Calculated properties

a free-standing (101) film of 6 cation layers cut from tetragonal (P42/nmc) ZrO2, indexed on a 3.6 × 3.6 × 5.2 Å cell, bare, doped with 1 Mg for Zr and 1 O vacancy per 45 Å² cell, dopants in the second cation layer; one-shot HSE06 on r²SCAN+rVV10 orbitals and geometries (remark: not checked against measurements; the k-mesh can miss a band edge); ionisation energy at the face closer to the dopants 6.93 eV; IE (face away from the dopants) 7.89 eV; electron affinity Eea of the film face nearer the dopant atoms 1.44 eV; electron affinity (EA) at the face farther from the dopants 2.40 eV; computed energy gap (counting any surface states) 5.49 eV
alpha-quartz SiO₂, F–S defect pair (Fᵢ–S_O), charge 0, spin 1/2, about C1 symmetry, nucleus: O with 2 Si at 1.61 Å, 3.26 Å from the atom with the most spin; HSE; isotropic part of the ¹⁷O hyperfine tensor -3.38 MHz; axial component of the ¹⁷O hyperfine tensor, (A∥ − A_iso)/2 -1.08 MHz; ¹⁷O nuclear quadrupole coupling e²Qq/h -5.50 MHz; EFG asymmetry parameter η 0.17; local spin population from Voronoi analysis 0.008 electrons; site-projected net spin of p character (PAW sphere) 0.004 electrons
ligand dissociation step (cyclo[C(CH₂)CHCHCHCH])Ir(CHD)(ad) → cyclo[C(CH₂)CHCHCHCH](ad) + Ir(CHD)(ad) on the (111) facet of Ir, chd: 1,3-cyclohexadiene; harmonic transition-state theory on optB88-vdW//rev-vdW-DF2 (remark: the same calculation in rev-vdW-DF2 missed its lab check on barriers; an adsorbate's ring lies on the surface, and has nearly left its metal); base-10 logarithm of the forward reaction rate constant in s⁻¹ at 200 °C 10.2; base-10 logarithm of the forward reaction rate constant in s⁻¹ at 300 °C 10.7; base-10 logarithm of the forward reaction rate constant in s⁻¹ at 400 °C 11.2
amorphous In-Zn oxide (In:Zn = 1:5), O atom (bonded to 1 In and 3 Zn; 3.47 Å from the defect) at interstitial H (charge +1; as a hydroxyl; nearest metals Zn at 2.4 Å, Zn at 2.4 Å, Zn at 2.5 Å, Zn at 2.6 Å and Zn at 2.7 Å); r²SCAN (remark: not checked against measurements; a learned potential made the glass; includes a lasting rearrangement of the glass; without the cell's charged background, about 0.2 eV higher per unit of positive charge; with the core hole its sign may differ); O 1s BE shift (initial state only) vs. mean O BE of the defect-free film 0.37 eV; initial-state O 1s core-level binding energy shift relative to the same atom in the defect-free structure 0.40 eV
single Ag atom adsorbed on V(110); transition-state theory on PBEsol (remark: the same calculation in r2SCAN+rVV10 missed its lab check on barriers); jump rate per path along the easiest diffusion direction at 25 °C 7.7e+08 s⁻¹; jump rate per path along the easiest diffusion direction at 100 °C 3.4e+09 s⁻¹; jump rate per path along the easiest diffusion direction at 250 °C 1.8e+10 s⁻¹; jump rate per path along the easiest diffusion direction at 400 °C 4.6e+10 s⁻¹
RhAl(110)/O-terminated α-quartz SiO₂(0001) coincidence interface with Mo substituted on Rh sites, preferred site, area per solute 1.25 nm², surface cell ratio 10:6, relative rotation 0°, residual SiO₂ strain 0.9% / -1.1%; r²SCAN (remark: an idealized interface, with no sites tried inside the SiO2; the partner has distorted); distance between the molybdenum solute and its closest rhodium neighbor 2.54 Å; distance between the molybdenum solute and its closest oxygen neighbor 2.59 Å; distance between the molybdenum solute and its closest aluminum neighbor 2.91 Å; Bader charge on the Mo solute atom 0.91 e; on-site moment of the Mo solute by Hirshfeld population analysis 0.53 μ_B; Mo solute Voronoi volume 15.8 Å3
amorphous Ta2O5 with 4.7 OH per nm², N atom (in C6H17HfN2O; bonded to 2 C and Hf; one of 2 alike) of the adsorbed product of the step O-Hf(NEtMe)3* + H2O → O-Hf(NEtMe)2(OH)* + HNEtMe (earlier: Hf(NEtMe)4 binds at O-H and loses NEtMe as HNEtMe), coverage 0.79 per nm²; HSE06 ΔSCF on r²SCAN+rVV10 geometries (remark: not checked against measurements; one small patch, and a learned potential made the glass; the surface is metastable, as it has a lower form; the product may have lower forms); XPS chemical shift of N 1s referenced to N bonded to 2 C and one Hf in TEMAHf vapor -0.68 eV
N on Si's site near the interface of pseudomorphic Si0.75Ge0.25 on Si(001), Si side of interface 1, 3.7 Å in, site bound to 4 Si; r²SCAN (remark: one site in one model; the same calculation in HSE06 missed its lab check); U_eff = E(q+1) + E(q−1) − 2E(q) at q = 0 0.50 eV
outward diffusion of S at the Si/Ti-terminated Ti5Si3(0001) surface, 2.1 S atoms/nm², from its most stable site up to 2.15 Å deep to that on the surface; BEEF-vdW + harmonic transition-state theory on rescaled rev-vdW-DF2 geometries and vibrations (remark: not checked against measurements); common logarithm of the first-order rate constant (s⁻¹) at 200 °C -15.3; common logarithm of the first-order rate constant (s⁻¹) at 300 °C -10.4; common logarithm of the first-order rate constant (s⁻¹) at 400 °C -6.9
ligand-exchange pathway from SnCl₄ + Ga(CH₃)₃ to Sn(CH₃)Cl₃ + Ga(CH₃)₂Cl in the gas phase; ωB97M-V//ωB97X-D3(BJ); Eckart tunnelling factor κ at 100 °C for the highest TS 1; Eckart tunnelling factor κ at 200 °C for the highest TS 1; Eckart tunnelling factor κ at 300 °C for the highest TS 1; Eckart tunnelling factor κ at 400 °C for the highest TS 1
2H-phase MoTe₂ (P63/mmc) with 2% V-for-Mo substitution (dopant concentration 2.6×10²⁰ cm⁻³), neutral dopants periodically arranged in the layered bulk, cell fixed to the undoped r2SCAN+rVV10 one, spin-orbit interaction omitted; LAK on r²SCAN+rVV10 geometries (remark: not checked against measurements; the sampled k-points may miss some valleys); penetration of the Fermi level into the valence band of the impurity-free host with as many holes in a uniform negative background 0.081 eV
amorphous In-Ga oxide (In:Ga = 1:1), O atom (of a hydroxyl; neighbours Ga at 1.88 Å (which has 4 O), In at 2.12 Å (6 O); H at 0.994 Å; 0.99 Å from the defect) at interstitial H (charge +1; as a hydroxyl; nearest metals Ga at 2.5 Å, In at 2.7 Å, In at 2.7 Å, Ga at 2.8 Å and In at 3.1 Å); r²SCAN (remark: such values missed their lab check; a learned potential made the glass); ¹⁷O C_Q 5.92 MHz; EFG asymmetry parameter η 0.76
the aqueous cleavage of the Zr-N bond of ZrF3-NH2 (a cluster model of the oxidised surface of a nitride of Zr) by HF2⁻, 3 further explicit waters, etchant at 1 mol/L, a path on which the metal first binds the new group; ωB97M-V/C-PCM//B3LYP-D4 (remark: this method missed its lab check; includes the metal's uptake of water; the metal may hold too few waters); ΔG of the product complex vs. separated reactants (25 °C) -249.1 kJ mol⁻¹
2H-MoS₂, O–N defect pair (O_S–N_S), 2H polytype, at the measured lattice, charge -1, C3v symmetry, atom: the defect's N, with 3 Mo and 1 O as neighbours; r²SCAN; on-site force constant along the stiffest axis (all other atoms fixed) 19.2 eV/Å²; middle eigenvalue of the on-site force-constant matrix with all other atoms held fixed 14.1 eV/Å²; on-site IFC (softest axis, other atoms fixed) 13.9 eV/Å²
Si(100)-(2×1), with one OH and one H on each dimer, and every OH on the same side of the row, Cl atom (in Cl3Sn; bonded to Sn; accepting an H bond from O; one of 3 alike) of reacted SnCl4 (split into Cl3Sn (on Si) and Cl (on Si)), coverage 0.85 per nm²; HSE06 ΔSCF on r²SCAN+rVV10 geometries (remark: its lab check passed, but had no case like this; the surface is metastable, as it has a lower form; other products may be lower); Cl 2p3/2 core-level binding energy (CLBE, from the surface's pre-adsorption vacuum level, aligned to one measured peak) 203.40 eV
beta-Ga₂O₃, Ti–Li defect pair (Ti_Ga–Li_Ga), charge 0, spin 1/2, on the Ga site with 4 O at a mean 1.84 Å and the Ga site with 6 O at a mean 2.00 Å, about C1 symmetry, nucleus: Ga with 4 O at 1.82 to 1.86 Å, 3.3 Å from the atom with the most spin; HSE (remark: the isotropic part lacks core polarization); principal value of A(⁶⁹Ga) closest to zero -15.0 MHz; middle principal value of A(⁶⁹Ga) by magnitude -16.3 MHz; ⁶⁹Ga principal hyperfine coupling constant (largest in magnitude) -16.6 MHz
metal-insulator-metal stack (monoclinic HfO₂(001), Ti₃AlC(001) electrodes), Si on Ti's site (in the electrode's outer plane; nearest its centre are Si at 0.0 Å, C at 2.0 Å and Ti at 2.7 Å) in a stack; PBEsol on r²SCAN geometries (remark: atoms' shifts narrowly missed their lab check; one small model of the interface; atoms move off their sites; the stack's own moments are left out); average initial-state Ti 2p BE shift due to the defect for 2 atoms 2.9 Å from its center 0.06 eV; initial-state Al 2p BE with the defect minus that without it, for one atom 2.9 Å from the defect center 0.19 eV; initial-state O 1s BE with the defect minus that without it, for one atom 3.1 Å from the defect center -0.01 eV; initial-state Hf 4f BE with the defect minus that without it, for one atom 3.2 Å from the defect center 0.08 eV; initial-state O 1s BE with the defect minus that without it, for one atom 3.4 Å from the defect center 0.21 eV; initial-state Hf 4f BE with the defect minus that without it, for one atom 3.5 Å from the defect center 0.09 eV
reaction SiH3CH3* → CH3* + SiH3* on Ni/Si-terminated NiSi(111) precovered with 1.9 Me-amd per nm², 1.54 nm² cell, Me-amd: N,N'-dimethylacetamidinate; harmonic transition-state theory on optB88-vdW//rev-vdW-DF2 (remark: the same calculation in rev-vdW-DF2 missed its lab check on clean surfaces' barriers; the layer rearranges into a higher form than its reference, and a lower one may exist; the barrier may be too high, as the path starts above the reactants' lowest state; the search may have missed a lower arrangement of the layer; only an estimate, as no saddle converged); base-10 logarithm of the per-site reverse rate constant in s⁻¹ at 300 °C and unit coverages -9.9
surface reaction CH₃CH₂OH_ads → CH₃CHOH_ads + H_ads on Mo(110) with 8.9 × 10¹⁴ cm⁻² of preadsorbed Cl, slab cell with a surface area of 1.12 nm²; optB88-vdW//rev-vdW-DF2 (remark: the same calculation in rev-vdW-DF2 missed its lab check on clean surfaces' barriers; the layer rearranges into a higher form than its reference, and a lower one may exist; only an estimate, as no saddle converged); activation energy (Ea) relative to the adsorbed reactant state 1.45 eV; saddle-point energy with respect to the gaseous reactant 1.10 eV
4H-SiC (space group P63mc), interstitial Rh, 4H polytype, charge +1, spin 1, about C3v symmetry, nucleus: Si with 4 C at 1.85 to 1.88 Å, 4.0 Å from the atom with the most spin, mean of 3 alike; HSE (remark: the ground state is unsure; the isotropic part lacks core polarization); ²⁹Si A-tensor principal component of least magnitude -25.8 MHz; intermediate-magnitude principal value of the ²⁹Si hyperfine tensor -25.9 MHz; largest-magnitude principal value of the ²⁹Si hyperfine tensor -35.9 MHz
vapour-phase ligand metathesis Pt(CH₃)₂(1,5-C8H12) + TiCl₄ → Pt(CH₃)Cl(1,5-C8H12) + Ti(CH₃)Cl₃, cod: 1,5-cyclooctadiene; transition-state theory with Eckart tunneling on ωB97M-V//ωB97X-D3(BJ) (remark: not checked against measurements); log10 of the high-pressure-limit rate constant (cm³ molecule⁻¹ s⁻¹) at 100 °C -25.1; log10 of the high-pressure-limit rate constant (cm³ molecule⁻¹ s⁻¹) at 200 °C -23.3; log10 of the high-pressure-limit rate constant (cm³ molecule⁻¹ s⁻¹) at 300 °C -22.0; log10 of the high-pressure-limit rate constant (cm³ molecule⁻¹ s⁻¹) at 400 °C -21.1
additional S atom in a-WSi₂, averaged over structural models, ZPE neglected; r²SCAN (remark: not checked against measurements; a most stable site has a host atom moved to another place, and a lower one may have been missed; a learned potential made the glass); dissolution energy per atom from gaseous triplet S₂ at the most stable site -0.72 eV
ferroelectric LiTaO3 (space group R3c), Sb on Ta's site; r²SCAN (remark: this charge state isn't settled); Bader charge of the Sb atom in charge state +2 3.09 e
GaP (110) surface, no adsorbates, etch step (*P)2(*PCl)GaCl → the surface without it + GaCl(g) (GaCl leaving; once the site has reacted with 1 Cl2), 1.25 nm² slab cell; r²SCAN+rVV10; zero-point energy correction to the reaction energy, products separated -0.07 eV